BaLa<sub>2</sub>ZnO<sub>5</sub> (space group I4/mcm, tetragonal) was studied in DFT (r2SCAN), where its E<sub>form</sub> equals -3.1 eV per atom.